First-principles data

| crystal | symmetry | case | theory | result |
|---|---|---|---|---|
| SrScAs(100) surface | P4/nmm | film thickness 19.1 Å | MS-B86bl | average DOS within approximately ±0.2 eV of the Fermi level 0.796 states/eV per atom |
| Rh<sub>3</sub>Ni | Pmmm | - | HSEsol | average DOS within approximately ±0.2 eV of the Fermi level 0.982 states/eV per atom; Fermi velocity averaged over the Fermi surface 4.234 10⁵ m/s |